Calculated properties

Crystal; Space group; Case; Theory; Remark; Formation energy [eV]
CoCuAl₂; P4/mmm, no. 123; neutral Al on the Cu site, vs. pure elements, 32 atoms/cell; LDA; doubtful: it includes the strain energy of another functional's geometry; 0.83
NiPtCd₂Al₈; P2/m, no. 10; neutral Cd vacancy (site 2 of 2), vs. pure elements, 24 atoms/cell; LDA; doubtful: it includes the strain energy of another functional's geometry; 0.89
Sb₄AsTe₄Br; -; neutral Sb vacancy (site 4 of 4) in a sheet, vs. pure elements, 20 atoms/cell; PET-OMat-S+D3(BJ) (machine-learned potential); -; 1.01
Ag₅InSnSb; Pmm2, no. 25; neutral Sb on the In site, vs. pure elements, 32 atoms/cell; PBEsol; -; 0.53
MnFeP₂; Pmn2₁, no. 31; neutral Mn vacancy, vs. pure elements, 32 atoms/cell; SevenNet-l3i5 (machine-learned potential); -; 1.35
PbSnS₂; Amm2, no. 38; neutral Sn on the S site (5-fold site), vs. pure elements, 24 atoms/cell; rVV10; -; 2.70
MgGeN2; R-3m; neutral Mg vacancy, 28-atom cell, from the pure elements; MACE-MPA-0+D3(BJ) (machine-learned potential); -; 3.68
CdInGaO₄; Imma, no. 74; neutral Cd vacancy, vs. pure elements, 28 atoms/cell; PBE; -; 5.16
Pt2S2SeTe; Pm; neutral Se interstitial, 24-atom cell, from the pure elements; MACE-MPA-0 (machine-learned potential); doubtful: it includes the strain energy of another functional's geometry; 4.04
InGa₇Se₈; P1, no. 1; neutral Ga vacancy (site 2 of 7), vs. pure elements, 32 atoms/cell; PBE+D4; doubtful: it includes the strain energy of another functional's geometry; 1.97
TaRuN; P4/nmm, no. 129; neutral Ru on the Ta site, vs. pure elements, 24 atoms/cell; PW91; doubtful: it includes the strain energy of another functional's geometry; 3.49
In₂AlNSb₂; P3m1, no. 156; neutral In vacancy (4-fold site), vs. pure elements, 24 atoms/cell; PBE; doubtful: it includes the strain energy of another functional's geometry; -0.19
Mo₄S₃Se₃Te₂; P3m1, no. 156; neutral Se on the S site (site 1 of 3), vs. pure elements, 36 atoms/cell; PBE+D3(BJ); -; 0.39
VSeO₄; P2₁/c, no. 14; neutral Se vacancy, vs. pure elements, 48 atoms/cell; r2SCAN; -; 0.88
Sc₄In₂AlN₇; R3m, no. 160; neutral N vacancy (site 4 of 7), vs. pure elements, 42 atoms/cell; PBE; -; 3.78
In₂NAs; P-4m2, no. 115; neutral interstitial As, vs. pure elements, 32 atoms/cell; PBEsol; -; 0.82
Co₃O₄; Fd-3m, no. 227; neutral O vacancy, supercell of 28 atoms, under oxygen-rich conditions; PBEsol; -; 3.57
WMo3; R-3m; neutral Mo-on-W antisite, 32-atom cell, W-rich; PBEsol; -; 0.01
YAl₂Ge₂; P-3m1, no. 164; neutral Al vacancy, vs. pure elements, 30 atoms/cell; SevenNet-0 (machine-learned potential); -; 0.53
ScBiSb₂Te₆; -; neutral Te vacancy (site 3 of 6) in a sheet, vs. pure elements, 20 atoms/cell; PBEsol; -; 2.13
Al4PAs3; Pmm2; neutral As-on-P antisite, 32-atom cell, from the pure elements; PBEsol; -; 0.28
SnSi₂Ge₃; I-4m2, no. 119; neutral Si vacancy, vs. pure elements, 30 atoms/cell; MACE-MPA-0 (machine-learned potential); -; 1.55
HfSiC₂; P3m1, no. 156; neutral Si on the Hf site (site 2 of 3), vs. pure elements, 36 atoms/cell; PBEsol; -; 0.43
Ge3As4; P-43m; neutral Ge-on-As antisite, 28-atom cell, Ge-rich; PW91; doubtful: it includes the strain energy of another functional's geometry; 0.68
WMo2C3; P-6m2; neutral W vacancy, 24-atom cell, from the pure elements; LAK; doubtful: it includes the strain energy of another functional's geometry; 5.68
GeSi₃C₃Sn; P3m1, no. 156; neutral Ge vacancy, vs. pure elements, 32 atoms/cell; PBEsol; doubtful; -1.11
Mg₅Zn₂O₇; C2/m, no. 12; neutral O vacancy (next to 5 Mg and 1 Zn), vs. pure elements, 56 atoms/cell; r2SCAN; -; 6.51
Hf₄CN₃; I4/mmm, no. 139; neutral interstitial C, vs. pure elements, 32 atoms/cell; r2SCAN; -; 4.63
KRb2Au3Sb2; R-3m; neutral Rb vacancy, 32-atom cell, from the pure elements; PBE+D3(BJ); doubtful: it includes the strain energy of another functional's geometry; 2.60
WC; R3m; neutral W vacancy (site 1 of 2), 28-atom cell, C-rich; rev-vdW-DF2; -; 3.93
Pb4S2SeTe; P-1; neutral Te vacancy, 32-atom cell, from the pure elements; r2SCAN; doubtful: it includes the strain energy of another functional's geometry; 1.97
LiMg₆GaO₈; P4/mmm, no. 123; neutral O vacancy (next to 6 Mg), vs. pure elements, 32 atoms/cell; SevenNet-l3i5+D3(BJ) (machine-learned potential); -; 7.37